Simulation summary

Crystal; Symmetry; System; Method; Remark; ⁹¹Zr isotropic hyperfine coupling constant [MHz]
monoclinic ZrO2; P21/c; Nb on Zr's site next to interstitial H, charge +1, spin 1/2, about C1 symmetry, nucleus: Zr with 7 O at 2.05 to 2.28 Å, 3.43 Å from the atom with the most spin; r2SCAN on HSE06 geometries; "hardly checked against measurements for such a metal; the isotropic part is numerically unsure by about 3 MHz; the isotropic part lacks core polarization; in a test radical the isotropic part was over 25% off the all-electron value"; -3.98
HfZrO4; Pc; Si on Hf's site next to W on Hf's site, polar orthorhombic phase, Hf and Zr in alternate (001) planes, charge 0, spin 1, about C1 symmetry, nucleus: Zr with 7 O at 2.11 to 2.30 Å, 3.36 Å from the atom with the most spin; DD-PBE0 on HSE06 geometries; "hardly checked against measurements for such a metal; the isotropic part is numerically unsure by about 3 MHz; the isotropic part lacks core polarization"; -5.62